Calculated properties

Formula	Space group	Case	Theory	Total energy minus that of the Immm configuration in which 48% of pairs are unlike [meV atom⁻¹]
Cd7S2Se5	Immm	Immm order with 29% unlike pairs	PBE	-0.217
In2 N7 Sc5	Immm	ordering with Immm symmetry, 29% of pairs unlike	PET-MAD-S 1.6 (machine-learned potential)	-3.183